{"formula": "ordered Ga0.75Al0.25P", "sg": "P-43m", "case": "Na interstitial defect, ordered phase of the alloy", "xc": "DFT-r2SCAN", "QTAIM charge of the Na atom with the defect in the +1 charge state [e]": 0.79}